Calculated properties

r²SCAN+rVV10 predicts that the reaction O-H* + NbF5 → O-NbF4* + HF (first ligand exchange) on hydroxylated m-HfO₂(-111) (2.3 terminal OH nm⁻², 2.3 bridging OH nm⁻²) (1.31 nm² supercell) has a length of the new niobium–oxygen bond in the reaction product of 1.80 Å.